Experiment gives Ti3AlC2 (P63/mmc) a bulk modulus of 156 GPa (MAX phase). r²SCAN+rVV10 predicts that Ti₃AlC₂ MAX phase has a bulk modulus K of 171 GPa.
r²SCAN predicts that Zr₃ZnO [No. 63] has a Wulff shape elongation of 1.05, a flatness of the Wulff polyhedron of 1.089, a percentage area of the main crystallographic form in the equilibrium habit of 24 %, a surface energy weighted by Wulff facet area fractions of 1.76 J/m^2, an E_f of a 5 nm nanoparticle of -1.099 eV atom⁻¹ and a degree of sphericity of the equilibrium crystal habit of 0.96.
HSE predicts that LiAlS₂ [No. 122] has an E_f of -1.43 eV atom⁻¹.
r²SCAN gives Ca2CdTe3 [Pnma] a cell volume per atom of 32.7 Å^3/atom.
r²SCAN+rVV10 gives ScFeSi [No. 62] (no spin) a theoretical density of 4.96 g/cm^3, a cohesive energy (E_coh) of 5.18 eV atom⁻¹ and an electronic DOS g(EF) of 1.113 per eV per atom.
the study of a defect (r²SCAN, against HSE06's band edges) gives an interstitial Ni atom (Niᵢ) in Ba₂Bi₂O₅ [No. 14] a formation energy of the defect with the Fermi level at mid-gap, under growth conditions that favour it of 1.33 eV and a midgap interstitial formation energy E_form relative to the elemental phase of 1.33 eV.
r²SCAN predicts that Nd₆₃Hf [No. 225] has a cell volume per atom of 35.2 Å^3/atom.
r²SCAN+rVV10 gives Ti₃SnO₈ [No. 65] an E_f of -2.99 eV atom⁻¹.
r²SCAN gives Ni₂GaGe₃ (011̄2) [No. 160] (no spin) a surface formation energy of 0.89 J/m^2.
HSE predicts that Ba₅Nb₂O₉(O₂) [No. 15] has a theoretical Eg (direct) of 4.23 eV.
r²SCAN+rVV10 gives Sr₃Ga₂O₆ (001) [No. 1] (remark: perhaps lowered by a distortion) a surface formation energy of 1.23 J/m^2.
GGA-PBEsol predicts that the (102) surface of UMoC2 [Pnma] has a surface formation energy of 2.83 J/m^2.